{"formula": "Co₂TaTe₂", "sg": "Pnma, No. 62", "xc": "r2SCAN+rVV10", "volume [Å³ per atom]": 19.6}